Simulation summary

formula & space group & system & functional & result & experiment \\
\hline
HfTa & Pm-3m, cubic & - & r2SCAN-L & volume 20.0 Å3/atom & - \\
Na6H2ClF3 & Cm, monoclinic & - & r2SCAN+D3(BJ) & enthalpy of formation -1.91 eV per atom & - \\
BaHgSi & P6_3/mmc, hexagonal & - & MACE-MPA-0 (machine-learned potential) & lowest zone-centre optic mode frequency (negative when imaginary) 53.46 1/cm & - \\
BaF2 & P4/nmm, tetragonal & -1.5% strain along the [110] axis, no transverse cell relaxation & HSE06 & theoretical band gap 8.47 eV & unstrained BaF2 (cubic fluorite, Fm-3m): band gap 11.0 eV \\